First-principles data

We ran DFT-r2SCAN on Pb replacing Pd (Pb_Pd) (site 2 of 2) in D022 Pd₃In (1 in 24) (remark: doubtful) and found that its substitution energy is 1.1 eV.
We ran PET-OMat-S (machine-learned potential) on CaYPt4In2 (space group P-6m2) and found that its bulk modulus is 95 GPa.
We ran DFT-r2SCAN on hexagonal Mg₃Y₃RhAgZn (space group No. 174) and found that its volume is 22 Å³/atom.
We ran SevenNet-0 (machine-learned potential) on hexagonal CaAu₃Zn₃ (space group No. 176) and found that its formation energy is -0.4 eV/atom.
When Pb replacing In (Pb_In) (site 2 of 2) in rhombohedral KInCl₃ (space group No. 148) (12.5% Pb) is calculated with DFT-HSE06, the computed widest gap near the Fermi level is 2.479 eV and the computed gap between filled and empty levels is 0.000 eV.
When ScGa11Ge6O30 (space group P1) is calculated with r2SCAN+rVV10 (remark: doubtful: it includes the strain energy of another functional's geometry), the energy of mixing from Sc2GeO5 and Ga2GeO5 in the C2/c structure is 7.754 meV/atom.
When the (110) facet of monoclinic Pt₅Cu (space group No. 12) (8.0 Å film) is calculated with HSEsol, the density of states within about 0.2 eV of the Fermi level is 0.748 states/eV per atom.
We ran r2SCAN+SOC on the (101) surface of NbV4Pt5 (space group P4/mmm) (10.7 Å film) (remark: doubtful: it includes the strain energy of another functional's geometry) and found that its surface energy is 2.7 J/m2.
We ran SCAN on orthorhombic WMoSeTe₃ (space group No. 31) and found that its mean electron effective mass is 0.56 m_e.
When triclinic Ga₈Te₃SeS₄ (space group No. 1) is calculated with HSE06+D3(BJ), the computed widest gap near the Fermi level is 1.330 eV and the computed gap between filled and empty levels is 1.330 eV.
When Au replacing Ru (Au_Ru) in tetragonal Nb₆MoRu (space group No. 139) (1 in 4) is calculated with HSE12s, the density of states within about 0.4 eV of the Fermi level is 0.593 states/eV per atom.
We ran DFT-HSE06 on Rb replacing Cs (Rb_Cs) in tetragonal Cs₂ZrBr₅I (space group No. 107) (1 in 8) (remark: doubtful: it includes the strain energy of another functional's geometry) and found that its substitution energy is 0.2 eV.
When the (11-20) surface of FeCoNi2 (space group P-3m1) (4.9 Å film) is calculated with optB88-vdW, the work function is 4.2 eV.
We ran AM05 on Ti2V4MoWSi4 (space group Cm) and found that its density of states within about 0.4 eV of the Fermi level is 0.740 states/eV per atom.
When P replacing As (P_As) in cubic Cu₃AsSe₄ (space group No. 215) (1 in 8) is calculated with EV93, the density of states within about 0.4 eV of the Fermi level is 0.426 states/eV per atom.
When the (100) facet of tetragonal LaRuNiAs₂ (space group No. 129) (8.5 Å film) is calculated with DFT-PBEsol, the work function is 4.1 eV.
We ran DFT-PBEsol on the (100) facet of tetragonal dichromium boride (space group No. 140) (5.1 Å film) and found that its net magnetic moment is 0.5 μB/atom.
When La2AlGaO6 (space group P21/c) is calculated with DFT-HSE06 (remark: doubtful), the hole mass (harmonic mean over directions) is 1.464 m_e.
When Ga replacing B (Ga_B) (7-fold site) in hexagonal iron tetraboride (space group No. 194) (1 in 32) is calculated with DFT-r2SCAN (remark: doubtful), the substitution energy is 2.5 eV.
We ran DFT (LDA) on a neutral Mg-on-Sn antisite (Mg_Sn) in monoclinic MgGaSnN₃ (space group No. 9) (36-atom cell) (remark: doubtful: the moment doesn't fit the electron count, so bands are partly filled on this k-mesh) and found that its net spin moment of the cell is 1.703 μB and its largest spin moment on one atom is 0.365 μB.
We ran HISS on orthorhombic NiTeO₄ (space group No. 74) (remark: not the ground state) and found that its largest spin moment on one atom is 1.764 μB.
When the (010) facet of monoclinic Tl₂ZrSe₃ (space group No. 11) (6.0 Å film) is calculated with DFT-r2SCAN, the surface energy is 0.4 J/m2.
When the (112̄0) facet of rhombohedral Cs₄BeP₂ (space group No. 166) (6.0 Å film) is calculated with r2SCAN+SOC (remark: doubtful: it includes the strain energy of another functional's geometry), the surface energy is 0.2 J/m2.
We ran PET-OMat-S (machine-learned potential) on Au replacing Mg (Au_Mg) in tetragonal MgHg₂Zn₂Te₅ (space group No. 119) (1 in 5) and found that its substitution energy is 1.9 eV.